{"compound": "orthorhombic CaHfO₃", "measured": "formation enthalpy -433 kcal/mol (298 K)", "method": "HSE06", "formation energy [eV atom⁻¹]": -3.46}
{"compound": "EuGe2-type CaSi₂", "measured": "CaSi2 (R-3m): formation enthalpy -151 kJ/mol, or -0.5217 eV/atom", "method": "r2SCAN", "formation energy [eV atom⁻¹]": -0.41}
{"compound": "intermetallic MgNi₃Ga₂", "space_group": "P6₃/mmc, no. 194", "method": "r2SCAN", "formation energy [eV atom⁻¹]": -0.36}
{"compound": "Y2Ni12Ge7", "space_group": "P-6", "method": "r2SCAN", "formation energy [eV atom⁻¹]": -0.48}
{"compound": "C1 Li1 N1 S1", "space_group": "Pnma, no. 62", "method": "r2SCAN", "formation energy [eV atom⁻¹]": -0.45}
{"compound": "hilgardite-1A (Ca2B5O9Cl·H2O)", "space_group": "P1", "method": "r2SCAN", "formation energy [eV atom⁻¹]": -2.58}
{"compound": "ZnGaPS", "space_group": "R3m", "method": "r²SCAN+rVV10", "formation energy [eV atom⁻¹]": -0.72}
{"compound": "iridium antimonide (IrSb₂)", "space_group": "P2₁/c, no. 14", "method": "r2SCAN", "formation energy [eV atom⁻¹]": -0.43}
{"compound": "Hg2Cd3SeS4", "space_group": "I-4m2", "method": "r2SCAN", "formation energy [eV atom⁻¹]": -0.57}
{"compound": "lanthanum cobalt arsenide (LaCoAs₂)", "space_group": "P4/nmm, no. 129", "method": "r2SCAN", "formation energy [eV atom⁻¹]": -0.91}
{"compound": "zinc indium oxide (Zn₃In₂O₆)", "space_group": "P1, no. 1", "method": "r2SCAN", "formation energy [eV atom⁻¹]": -1.69}
{"compound": "manganese germanide (Mn₅Ge)", "space_group": "Cmmm, no. 65", "method": "r2SCAN", "formation energy [eV atom⁻¹]": -0.09}
{"compound": "magnesium cadmium selenide (MgCdSe₂)", "space_group": "P4̄m2, no. 115", "method": "r²SCAN+rVV10", "formation energy [eV atom⁻¹]": -1.09}
{"compound": "K2Sn2O3", "space_group": "I213", "method": "r²SCAN+rVV10", "formation energy [eV atom⁻¹]": -1.64}
{"compound": "rubidium magnesium chloride (RbMgCl₃)", "space_group": "P6₃/mmc, no. 194", "method": "r²SCAN+U", "formation energy [eV atom⁻¹]": -2.22}
{"compound": "intermetallic Zr₂Ir", "space_group": "I4/mcm, no. 140", "method": "r2SCAN", "formation energy [eV atom⁻¹]": -0.73}